HSE06 ΔSCF on r2SCAN+rVV10 geometries run on hydroxylated bixbyite In2O3(111), with 3.4 bridging OH per nm², C atom (in C6H18N3Sn; bonded to 3 H and N; one of 6 alike) of the adsorbed product of the step O-H* + Sn(NMe2)4 → O-Sn(NMe2)3* + HNMe2, coverage 0.56 per nm² (remark: not checked against measurements; the product may have lower forms) finished: core-level C 1s binding-energy shift (relative to C bonded to 3 H and N in gaseous Sn(NMe2)4) = -0.91 eV
PBEsol ΔSCF on r2SCAN+rVV10 geometries run on pristine (010) facet of Pnma NiSi (smallest lattice constant b), C atom (bonded to N and 3 C; C-N 1.49 Å, C-C 1.53 Å) of intact adsorbed SiH2(NHtBu)2, adsorbed at a surface density of 0.44 × 10¹⁴ per cm² (remark: not checked against measurements; the thin slab distorts; the surface is metastable, as it has a lower form) finished: core-level C 1s binding-energy shift (relative to C bonded to N and 3 C in gaseous SiH2(NHtBu)2, after adding the adsorbate-free surface's work function) = -0.20 eV
r2SCAN ΔSCF on r2SCAN+rVV10 geometries run on hydroxylated anatase TiO2(001) at a terminal OH coverage of 4.7 nm⁻², C atom (in C6H15O3Ti; bonded to 3 H and C; one of 4 alike) of the adsorbed product of the step O-Ti(OiPr)3* + H2O → O-Ti(OH)(OiPr)2* + iPrOH (earlier: Ti(OiPr)4 binds at O-H and loses OiPr as iPrOH), adsorbed at a surface density of 0.78 × 10¹⁴ per cm² (remark: not checked against measurements; the real surface's full reconstruction is left out; the product may have lower forms) finished: core-level C 1s binding-energy shift (relative to C bonded to 3 H and C in gaseous Ti(OiPr)4) = -0.18 eV, initial-state part of the C 1s shift (relative to C bonded to 3 H and C in gaseous Ti(OiPr)4) = 0.66 eV
RPBE ΔSCF on r2SCAN+rVV10 geometries run on bare Al(111), C atom (in C11H10Co2O5; bonded to H, C and 2 Co) of the adsorbed product of the step CCTBA → CO* + C11H10Co2O5* (CCTBA dissociates at its Co-C bond), coverage 0.91 per nm² (remark: not checked against measurements; the product may have lower forms; a charge-transfer final state, so the main line may lie higher) finished: core-level C 1s binding-energy shift (relative to C bonded to H, C and 2 Co in gaseous CCTBA, after adding the adsorbate-free surface's work function) = -1.89 eV
HSE06 ΔSCF on r2SCAN+rVV10 geometries run on amorphous HfO2 surface at a coverage of 6.7 F atoms per nm², C atom (bonded to 3 H and Al; C-Al 1.97 Å) of intact adsorbed AlMe2Cl, adsorbed at a surface density of 0.84 × 10¹⁴ per cm² (remark: not checked against measurements; one small patch, and a learned potential made the glass; the surface is metastable, as it has a lower form) finished: core-level C 1s binding-energy shift (relative to C bonded to 3 H and Al in gaseous AlMe2Cl) = -1.16 eV
PBEsol ΔSCF on r2SCAN+rVV10 geometries run on clean Cu2O(111) surface, C atom (bonded to 3 H and O) of intact adsorbed MeOH, adsorbed at a surface density of 0.81 × 10¹⁴ per cm² (remark: not checked against measurements; another termination may be more stable; the surface is metastable, as it has a lower form; includes a rearrangement of the slab; less sure, as electrons probably drifted into a level that the hole pulls down) finished: core-level C 1s binding-energy shift (relative to C bonded to 3 H and O in gaseous MeOH) = -0.56 eV
PBEsol ΔSCF on r2SCAN+rVV10 geometries run on clean wz-ZnO(10-10) surface, C atom (bonded to 2 H, O and C) of intact adsorbed EtOH, adsorbed at a surface density of 0.75 × 10¹⁴ per cm² (remark: not checked against measurements) finished: core-level C 1s binding-energy shift (relative to C bonded to 2 H, O and C in gaseous EtOH) = -0.41 eV
HSE06 ΔSCF on r2SCAN+rVV10 geometries run on α-cristobalite SiO2(101) with 4.9 Q³ silanols/nm², C atom (in C8H17N2Ni; bonded to 3 H and C; 3.1 Å above the adsorbate-free surface's top heavy atom; one of 4 alike) of the adsorbed product of the step O-H* + Ni(iPr-amd)2 → O-Ni(iPr-amd)* + HiPr-amd (iPr-amd = N,N'-diisopropylacetamidinato), adsorbed at a surface density of 0.61 × 10¹⁴ per cm² (remark: not checked against measurements; the product may have lower forms) finished: core-level C 1s binding-energy shift (relative to C bonded to 4 H in gaseous CH4) = -0.05 eV
PBEsol ΔSCF on r2SCAN+rVV10 geometries run on pristine copper (111) substrate, C atom (bonded to 3 H and In; one of 2 alike) of intact adsorbed (3-dimethylaminopropyl)dimethylindium, adsorbed at a surface density of 1.14 × 10¹⁴ per cm² (remark: not checked against measurements; partly dissociated, with a bond stretched by over 18%; at best metastable, as a reacted form is lower) finished: core-level C 1s binding-energy shift (relative to C bonded to 3 H and In in gaseous InMe2(dmp), after adding the adsorbate-free surface's work function) = -1.12 eV
PBEsol ΔSCF on r2SCAN+rVV10 geometries run on pristine cobalt (0001) substrate, C atom (in C7H10Pt; bonded to H and 2 C; one of 2 alike) of reacted Pt(MeCp)Me3 (split into C7H10Pt (on Co) and 2 × CH3 (on Co)), adsorbed at a surface density of 1.19 × 10¹⁴ per cm² (remark: not checked against measurements; other products may be lower) finished: core-level C 1s binding-energy shift (relative to C bonded to H, 2 C and Pt in gaseous Pt(MeCp)Me3, a mean over 4 such atoms, after adding the adsorbate-free surface's work function) = -1.35 eV
r2SCAN ΔSCF on r2SCAN+rVV10 geometries run on non-crystalline Ta2O5 carrying 4.7 OH per nm² of surface, C atom (in C9H24N3Zr; bonded to 3 H and C; one of 3 alike) of the adsorbed product of the step O-H* + Zr(NEtMe)4 → O-Zr(NEtMe)3* + HNEtMe, adsorbed at a surface density of 0.79 × 10¹⁴ per cm² (remark: not checked against measurements; one small patch, and a learned potential made the glass; the surface is metastable, as it has a lower form; the product may have lower forms) finished: core-level C 1s binding-energy shift (relative to C bonded to 3 H and C in gaseous Zr(NEtMe)4) = -0.70 eV, initial-state part of the C 1s shift (relative to C bonded to 3 H and C in gaseous Zr(NEtMe)4) = 0.22 eV, final-state (screening) part of the C 1s shift (relative to C bonded to 3 H and C in gaseous Zr(NEtMe)4) = -0.92 eV
PBEsol ΔSCF on r2SCAN+rVV10 geometries run on bare Ru(0001), C atom (bonded to H, 2 C and Pt) of intact adsorbed Pt(MeCp)Me3, coverage 0.99 per nm² (remark: not checked against measurements; partly dissociated, with a bond stretched by over 18%; at best metastable, as a reacted form is lower) finished: core-level C 1s binding-energy shift (relative to C bonded to H, 2 C and Pt in gaseous Pt(MeCp)Me3, 1.41, 1.43 and 2.33 Å from its heavy neighbours, after adding the adsorbate-free surface's work function) = -1.21 eV
PBEsol ΔSCF on r2SCAN+rVV10 geometries run on hydroxylated α-Al2O3(0001) surface with 15.3 bridging OH groups per nm², C atom (in a molecule with no bond to the surface; bonded to 3 H and C; one of 2 alike) of intact adsorbed acetylacetone (enol), adsorbed at a surface density of 0.73 × 10¹⁴ per cm² (remark: not checked against measurements) finished: core-level C 1s binding-energy shift (relative to C bonded to 3 H and C in gaseous Hacac, a mean over 2 such atoms) = -1.28 eV
r2SCAN ΔSCF on r2SCAN+rVV10 geometries run on clean (0001) surface of β-Si3N4, C atom (bonded to 3 H and Si, and to Si of the surface) of intact adsorbed SiMe4, adsorbed at a surface density of 0.67 × 10¹⁴ per cm² (remark: not checked against measurements; the surface is metastable, as it has a lower form; at best metastable, as a reacted form is lower) finished: core-level C 1s binding-energy shift (relative to C bonded to 3 H and Si in gaseous SiMe4) = 0.62 eV, initial-state part of the C 1s shift (relative to C bonded to 3 H and Si in gaseous SiMe4) = 2.26 eV, final-state (screening) part of the C 1s shift (relative to C bonded to 3 H and Si in gaseous SiMe4) = -1.64 eV
PBEsol ΔSCF on r2SCAN+rVV10 geometries run on clean NiAl(110) surface, C atom (bonded to 2 H, N and C) of intact adsorbed EtNH2, adsorbed at a surface density of 1.08 × 10¹⁴ per cm² (remark: not checked against measurements; the hole is probably overscreened in this small cell) finished: core-level C 1s binding-energy shift (relative to C bonded to 2 H, N and C in gaseous EtNH2, after adding the adsorbate-free surface's work function) = -0.49 eV
RPBE ΔSCF on r2SCAN+rVV10 geometries run on bare Mo(110), C atom (bonded to 3 H and Si; one of 3 alike) of intact adsorbed SiMe3(OEt), coverage 0.89 per nm² (remark: not checked against measurements; the hole is probably overscreened in this small cell; a charge-transfer final state, so the main line may lie higher) finished: core-level C 1s binding-energy shift (relative to C bonded to 3 H and Si in gaseous SiMe3(OEt), after adding the adsorbate-free surface's work function) = 0.08 eV
HSE06 ΔSCF on r2SCAN geometries run on 4H-carborundum (space group P6_3mc, no. 186), Ga_Si-C_i associate, 4H polytype, charge +1, on the Si site with 4 C at 1.89 to 1.90 Å and the C site with 4 Si at 1.89 Å, atom: C with 1 C at 1.25 Å, 1 Si at 1.80 Å and 1 Ga at 2.07 Å, part of the defect (remark: such values missed their lab check) finished: core-level C 1s binding-energy shift (relative to the mean over C's sites in the perfect crystal) = 2.33 eV
r2SCAN ΔSCF on r2SCAN+rVV10 geometries run on pristine platinum (111) substrate, C atom (in C4H10AlO; bonded to 3 H and C; one of 2 alike) of the adsorbed product of the step AlMe2(OiPr) → AlMe(OiPr)* + Me*, adsorbed at a surface density of 0.94 × 10¹⁴ per cm² (remark: not checked against measurements; the program warned about the relaxation's electronic state; the product may have lower forms) finished: core-level C 1s binding-energy shift (relative to C bonded to 3 H and C in gaseous AlMe2(OiPr), after adding the adsorbate-free surface's work function) = -0.55 eV, initial-state part of the C 1s shift (relative to C bonded to 3 H and C in gaseous AlMe2(OiPr), after adding the adsorbate-free surface's work function) = 1.25 eV, final-state (screening) part of the C 1s shift (relative to C bonded to 3 H and C in gaseous AlMe2(OiPr), after adding the adsorbate-free surface's work function) = -1.80 eV
RPBE ΔSCF on r2SCAN+rVV10 geometries run on pristine tungsten (110) substrate, C atom (bonded to 3 H and N; one of 9 alike) of intact adsorbed Ta(NMe2)5, adsorbed at a surface density of 0.88 × 10¹⁴ per cm² (remark: not checked against measurements; partly dissociated, with a bond stretched by over 18%; at best metastable, as a reacted form is lower) finished: core-level C 1s binding-energy shift (relative to C bonded to 3 H and N in gaseous Ta(NMe2)5, after adding the adsorbate-free surface's work function) = -0.74 eV
PBEsol ΔSCF on r2SCAN+rVV10 geometries run on hydroxyl-covered hexagonal La2O3(0001) bearing 10.0 OH groups per square nanometer, C atom (bonded to 3 H and C; one of 2 alike) of intact adsorbed acetylacetone (enol), adsorbed at a surface density of 0.83 × 10¹⁴ per cm² (remark: not checked against measurements; one of several forms of this termination; the surface is metastable, as it has a lower form; at best metastable, as a reacted form is lower; a bond of the surface opens; a little less sure, as it converged slowly) finished: core-level C 1s binding-energy shift (relative to C bonded to 3 H and C in gaseous Hacac, a mean over 2 such atoms) = -2.42 eV